Simulation summary

compound  case  functional  remark  Ru 3d5/2 XPS peak position on a Fermi-referenced binding-energy scale calibrated with one measured line [eV]  XPS chemical shift of Ru 3d5/2 from the substrate component [eV]  initial-state part of BE(Ru 3d5/2) − BE(substrate Ru 3d5/2) [eV]  screening component of the substrate-referenced ruthenium 3d5/2 binding-energy shift [eV]
Ru(0001)-(2×2) with 0.25 ML of O in hcp sites  surface Ru atom (bonded to O and 9 Ru, and to Cl of the adsorbate; 1.1 Å below the adsorbate-free surface's top heavy atom; one of 2 alike) beside intact adsorbed HfCl4, surface coverage 0.99 nm⁻²  r2SCAN ΔSCF on r2SCAN+rVV10 geometries  its lab check passed, but had no case like this  280.06  0.06  0.17  -0.11